| Compound | Case | Method | Remark | E_des of the etch product [eV] |
|---|---|---|---|---|
| defective α-AlF3(01-12) surface with one AlF3 added as an ad-unit | reaction Al(Me2amd)2* + F* → AlF(Me2amd)2(g) (Me2amd = N,N'-dimethylacetamidinate) at the added Al atom (originally bonded to 5 F), A = 1.92 nm² per surface cell | ωB97M-V//r2SCAN+rVV10 | not checked against measurements; a state may be metastable | 3.82 |
| fluorinated alpha-Al2O3(0001), 15.3 F/nm² | reaction Al(NMe2)3* → Al vacancy + Al(NMe2)3(g) at a top Al atom (originally bonded to 3 O and 3 F), A = 1.37 nm² per surface cell | ωB97M-V//r2SCAN+rVV10 | not checked against measurements; the last uptake includes an O atom's return to its site | 1.24 |
| HfF4(100) surface | reaction Hf(CF3COO)3* + F* → Hf vacancy + HfF(CF3COO)3(g) at a top Hf atom (originally bonded to 6 F), A = 1.52 nm² per surface cell | ωB97M-V//r2SCAN+rVV10 | not checked against measurements | 5.43 |
| amorphous HfO2 (6.7 F nm⁻²) | reaction HfBr3* + F* → Hf vacancy + HfFBr3(g) at a top Hf atom (originally bonded to 5 F and 1 O), A = 1.19 nm² per surface cell | ωB97M-V//r2SCAN+rVV10 | not checked against measurements; a state may be metastable; one patch of a glass that a learned potential made; the surface is metastable, as it has a lower form | 4.48 |
| fluorinated monoclinic ZrO2(-111), with 18.0 F per nm² | reaction ZrH2* + 2 F* → Zr vacancy + ZrH2F2(g) at a top Zr atom (originally bonded to already come out onto the surface, 6.4 Å from its site, and has 6 F), in a rebuilt form of the surface, 1.33 nm² cell | RPBE//r2SCAN+rVV10 | not checked against measurements; includes a rearrangement of the surface; the surface has many rebuilt forms, and lower ones may exist; the surface is metastable, as it has a lower form | 0.36 |
| amorphous HfF4 model | reaction Hf(PMe3)* + 4 F* → Hf vacancy + HfF4(PMe3)(g) at a top Hf atom (originally bonded to 6 F), A = 1.39 nm² per surface cell | rev-vdW-DF2//r2SCAN+rVV10 | not checked against measurements; one site of one small amorphous model | 2.77 |
| fluorinated wz-ZnO(10-10), 11.9 F nm⁻² | reaction Zn(NH3)* + 2 F* → Zn vacancy + ZnF2(NH3)(g) at a top Zn atom (originally bonded to 4 F and 1 O), A = 1.34 nm² per surface cell | ωB97M-V//r2SCAN+rVV10 | not checked against measurements; the surface is metastable, as it has a lower form | 2.81 |